Simulation summary

DFT-PBEsol predicts that AgNiZrSi2 [#119] has a lowest optical phonon at the zone centre (negative if imaginary) of 111.5 cm⁻¹.
SevenNet-0 (machine-learned potential) predicts that CdAuAgO2 [#15] has a lowest optical phonon at the zone centre (negative if imaginary) of 32.09 cm⁻¹.
rigid-ion Morse (force field) predicts that ZrAl2BaO6 [#155] has a lowest optical phonon at the zone centre (negative if imaginary) of -228.4 cm⁻¹.
DFT-PBEsol gives Zn6Cu4PdCo [#139] a lowest optical phonon at the zone centre (negative if imaginary) of 72.92 cm⁻¹.
MACE-MPA-0 (machine-learned potential) gives FePd4Mg5 [#123] (remark: doubtful: it relaxed to a cell whose proportions differ from the given one's by over 8%) a lowest optical phonon at the zone centre (negative if imaginary) of 59.59 cm⁻¹.
DFT-PBEsol gives La4Zn3 [R-3] a lowest optical phonon at the zone centre (negative if imaginary) of -37.34 cm⁻¹.
DFT-PBEsol gives NiCuAl2 [P4/mmm] a lowest optical phonon at the zone centre (negative if imaginary) of 152.0 cm⁻¹.
PET-OMat-S (machine-learned potential) predicts that PbV6Ta4Si [#164] has a lowest optical phonon at the zone centre (negative if imaginary) of 73.03 cm⁻¹.
PET-OMat-S (machine-learned potential) gives SnHgSe [#129] (remark: doubtful: it relaxed to a cell whose proportions differ from the given one's by over 8%) a lowest optical phonon at the zone centre (negative if imaginary) of -36.70 cm⁻¹.
DFT-PBEsol gives GaScY2N4 [#12] (constrained to the Y2ScInN4 lattice) a lowest optical phonon at the zone centre (negative if imaginary) of -57.73 cm⁻¹, a mean electronic relative permittivity of 10.28 and a long-wavelength refractive index (mean over directions) of 3.206.
DFT-PBEsol predicts that CuSiPS [R3m] has a lowest optical phonon at the zone centre (negative if imaginary) of 86.62 cm⁻¹, an onset of strong absorption (10 per μm) of 1.919 eV, a reflectance at 589 nm of 35.15 %, a refractive index at 589 nm of 3.795, an extinction coefficient at 589 nm of 0.643 and a refractive index at 193 nm of 1.778.
PET-OMat-S (machine-learned potential) gives Hg2Mg2Se3Te [#160] a lowest optical phonon at the zone centre (negative if imaginary) of 20.21 cm⁻¹.
Stillinger-Weber (force field) predicts that Zn4Cd2SSe5 [#8] has a lowest optical phonon at the zone centre (negative if imaginary) of 69.04 cm⁻¹.
PET-OMat-S (machine-learned potential) predicts that Cu2Ni3Sn2 [C2/m] has a lowest optical phonon at the zone centre (negative if imaginary) of 50.72 cm⁻¹.
DFT-PBEsol predicts that HfCoMnSi2 [#119] has a lowest optical phonon at the zone centre (negative if imaginary) of 119.6 cm⁻¹.
DFT (r2SCAN) gives Nb2Na2Se3Te [#156] a lowest optical phonon at the zone centre (negative if imaginary) of 38.19 cm⁻¹.